DFT results

Mg3ZnO4(100) surface [Imm2, orthorhombic], 8.7 Å thick
functional: HSE06
calculated band gap: 3.90 eV